Computed values

Compound; Space group; System; Theory; Remark; Result
hexagonal MoWO4; P-6m2; neutral oxygen vacancy (V_O) (next to 3 W), cell size N_atoms = 24; PBE+D3(BJ); -; calculated HOMO-LUMO energy gap ΔE_HL 0.181 eV
orthorhombic Ba2Ge; Pnma; germanium-site aluminum (Al_Ge), 1-in-8 replacement; DFT (PBEsol); -; calculated HOMO-LUMO energy gap ΔE_HL 0.000 eV
triclinic Sb6STe8; P-1; -; PBE+D3(BJ); doubtful: the k-points may have missed a band edge, or a crossing of bands; calculated HOMO-LUMO energy gap ΔE_HL 0.111 eV
monoclinic AlGaAs2; P2/m; neutral aluminum vacancy (V_Al), cell size N_atoms = 32; DFT (PBEsol); -; calculated HOMO-LUMO energy gap ΔE_HL 0.000 eV
monoclinic Al2Ga3Sb5; Cm; aluminum-site lead (Pb_Al) (site 2 of 2), 1-in-6 replacement; DFT (PBEsol); -; calculated HOMO-LUMO energy gap ΔE_HL 0.000 eV
HfZrSe4; P-3m1; Sb substituting for Se (next to 3 Hf), 1 in 16; PBE0; -; calculated HOMO-LUMO energy gap ΔE_HL 0.000 eV
GeSb2Se2Te2; R3m; neutral Se vacancy (next to 3 Ge and 3 Sb), 28-atom cell; rev-vdW-DF2; -; calculated HOMO-LUMO energy gap ΔE_HL 0.065 eV
rhombohedral GaIn3SbP3; R3m; gallium-site cadmium (Cd_Ga), 1-in-4 replacement; DFT (LDA); -; calculated HOMO-LUMO energy gap ΔE_HL 0.000 eV
monoclinic MnCdO2; C2/m; neutral cadmium vacancy (V_Cd), cell size N_atoms = 32; DFT (PBE); doubtful: the moment doesn't fit the electron count, so bands are partly filled on this k-mesh; calculated HOMO-LUMO energy gap ΔE_HL 0.000 eV
tetragonal tungsten trioxide; P4/ncc; oxygen-site nitrogen (N_O) (next to 1 W), 4.17% N-doped; PBE0; -; "calculated HOMO-LUMO energy gap ΔE_HL 0.000 eV; net magnetic moment of the simulation cell (spin only) 1 Bohr magnetons; largest atomic spin magnetic moment 0.504 Bohr magnetons"
GeSi7; P-43m; neutral Si vacancy (next to 4 Si), 32-atom cell; DFT (PBE); -; calculated HOMO-LUMO energy gap ΔE_HL 0.000 eV
orthorhombic Mo2S3Se; Pmn2_1; sulfur-site phosphorus (P_S) (site 3 of 3), 16.7% P-doped; rSCAN; -; calculated HOMO-LUMO energy gap ΔE_HL 0.000 eV
SnGeO2; P4/nmm; neutral O vacancy (next to 4 Sn), 32-atom cell; HSE06@PBE; -; calculated HOMO-LUMO energy gap ΔE_HL 0.596 eV
hexagonal Ga3InN4; P6_3mc; neutral indium vacancy (V_In), cell size N_atoms = 32; HSE06@PBE; -; "calculated HOMO-LUMO energy gap ΔE_HL 0.961 eV; net magnetic moment of the simulation cell (spin only) 3 Bohr magnetons; largest atomic spin magnetic moment 0.260 Bohr magnetons"
trigonal AlGa5In2Se8; P3m1; gallium-site silicon (Si_Ga) (site 5 of 5), 1-in-20 replacement; rVV10; -; calculated HOMO-LUMO energy gap ΔE_HL 0.000 eV
trigonal AlIn2As2Sb; P3m1; -; WC; -; calculated HOMO-LUMO energy gap ΔE_HL 0.000 eV